First-principles data

1. rhombohedral Ca4CdSn2 (space group #166), at 4 GPa: DFT-PBEsol calculated band gap E_g 0.00 eV
2. Se3S (space group P1): B1WC calculated band gap E_g 2.40 eV